Computed values

rev-vdW-DF2 gives additional Cl adatom on Rh(111) already carrying 4.0 Cl atoms/nm² (1.01 nm² cell) a nearest-neighbour Cl_ads–Rh_surf distance of 2.40 Å.